{"compound": "F adatom on the Al-terminated NiAl(100) surface", "system": "least tightly bound of 7 adsorbed F per cell (10.6 per nm²), on its energetically most favorable site, with the others kept on the surface", "method": "rev-vdW-DF2", "remark": "metastable, as a structure with a displaced host atom lies lower", "vibrational frequency of F in the fixed host (lowest of three modes) [cm⁻¹]": 47, "vibrational frequency of F in the fixed host (middle of three modes) [cm⁻¹]": 99, "vibrational frequency of F in the fixed host (highest of three modes) [cm⁻¹]": 577}
{"compound": "adatom of fluorine on the (111)-oriented palladium surface", "system": "F coverage 1.7 atoms/nm², lowest-energy site", "method": "rev-vdW-DF2", "vibrational frequency of F in the fixed host (lowest of three modes) [cm⁻¹]": 93, "vibrational frequency of F in the fixed host (middle of three modes) [cm⁻¹]": 111, "vibrational frequency of F in the fixed host (highest of three modes) [cm⁻¹]": 288}